rearranged form of bare monoclinic HfO2(001), then modified (added HCl: 0.9 per nm²), recoil ejection of Hf from the surface, Hf launched straight out along the surface normal, 5×Hf-O + 1×Hf-Cl bonds, 1.97 Å under the highest atom, A = 1.06 nm², T = 0 K by r2SCAN molecular dynamics (remark: not checked against measurements) -> outward kinetic energy left to the HfClO2 once it has escaped (estimated after a recoil of 20.54 eV) 3.69 eV, outward kinetic energy left to the HfO2 once it has escaped (estimated after a recoil of 34.24 eV) 18.26 eV